Crystal & Case & Theory & Remark & Core-level C 1s binding-energy shift (relative to C bonded to H, N and 2 C in gaseous SiH3(NiPr2)) [eV] \\
\hline
amorphous SiO$_{2}$ surface with OH at an areal density of 4.1 nm⁻² & C atom (in a molecule with no bond to the surface; bonded to H, N and 2 C; one of 2 alike) of intact adsorbed SiH3(NiPr2), coverage 0.69 per nm² & PBEsol ΔSCF on r2SCAN+rVV10 geometries & not checked against measurements; one small patch, and a learned potential made the glass; the surface is metastable, as it has a lower form; at best metastable, as a reacted form is lower & 0.12 \\